Task: estimate the GGA-PBEsol result for S substituting for P (site 3 of 3) in B5P3AsSb in R3m (1 in 12).
Answer: substitutional energy 1.45 eV

Q: What does optB88-vdW give for substitutional copper on the titanium site (Cu_Ti) in TiPd2 in No. 139 (substitution level 1/9) (remark: doubtful: it includes the strain energy of another functional's geometry)?
A: The substitutional energy is 1.66 eV.

Task: estimate the r²SCAN result for substitutional antimony on the arsenic site (Sb_As) (next to 4 Ga) in ordered In0.375Ga0.625As in No. 42 (substitution level 1/16).
Answer: substitutional energy 0.53 eV

Task: estimate the optPBE-vdW result for substitutional tantalum on the hafnium site (Ta_Hf) in HfZr2S6 in No. 148 (substitution level 1/4) (remark: doubtful: it includes the strain energy of another functional's geometry).
Answer: substitutional energy 2.08 eV

Q: What does r2SCAN+SOC give for substitutional chlorine on the nitrogen site (Cl_N) (site 2 of 7) in HfZr5TiN7 in No. 8 (substitution level 1/21) (remark: doubtful: it includes the strain energy of another functional's geometry)?
A: The substitutional energy is 2.84 eV.

Q: What does PET-OMat-S (machine-learned potential) give for substitutional chlorine on the selenium site (Cl_Se) (site 3 of 5) in Hf2Pt2Se5Te3 in No. 6 (substitution level 1/10) (remark: doubtful: it includes the strain energy of another functional's geometry)?
A: The substitutional energy is -0.90 eV.

Task: estimate the TPSS result for substitutional phosphorus on the tellurium site (P_Te) (4-fold site) in Rh3Te8 in No. 148 (substitution level 1/24) (remark: doubtful: it includes the strain energy of another functional's geometry).
Answer: substitutional energy 0.23 eV

Task: estimate the r2SCAN+SOC result for substitutional silicon on the gallium site (Si_Ga) in SC16 gallium(III) arsenide (substitution level 1/32) (remark: doubtful: it includes the strain energy of another functional's geometry).
Answer: substitutional energy 1.06 eV

Q: What does GGA-PBEsol give for substitutional gold on the nickel site (Au_Ni) in Ni2Zr2Ge3 in No. 11 (substitution level 1/8)?
A: The substitutional energy is 1.18 eV.

Task: estimate the PET-OMat-S (machine-learned potential) result for substitutional phosphorus on the sulfur site (P_S) (6-fold site) in Mg6ZrS8 in No. 139 (substitution level 1/16).
Answer: substitutional energy 2.91 eV

Task: estimate the PET-OMat-S (machine-learned potential) result for substitutional copper on the indium site (Cu_In) in wurtzite indium(III) arsenide in No. 186 (substitution level 1/18).
Answer: substitutional energy 1.42 eV

Task: estimate the HSE result for substitutional antimony on the sulfur site (Sb_S) (next to 1 Bi and 2 In) in Bi2InS4I in No. 12 (substitution level 1/24) (remark: doubtful: it includes the strain energy of another functional's geometry).
Answer: substitutional energy 2.46 eV

Q: What does DFT-LDA give for substitutional molybdenum on the manganese site (Mo_Mn) (site 1 of 2) in Mn3Rh2Se8 in No. 12 (substitution level 1/6) (remark: not the ground state; doubtful: it includes the strain energy of another functional's geometry)?
A: The substitutional energy is 0.97 eV.

Q: What does rVV10 give for Y substituting for Sb (site 1 of 2) in hexagonal GeSb4Te7 in P-3m1 (1 in 12) (remark: doubtful)?
A: The substitutional energy is -2.89 eV.

Q: What does GGA-PBEsol give for substitutional fluorine on the oxygen site (F_O) (6-fold site) in RbSr2BiO5 in No. 71 (substitution level 1/20)?
A: The substitutional energy is -0.68 eV.

Task: estimate the r²SCAN result for substitutional gold on the ruthenium site (Au_Ru) in NbRu2Cu in No. 123 (substitution level 1/16).
Answer: substitutional energy -0.15 eV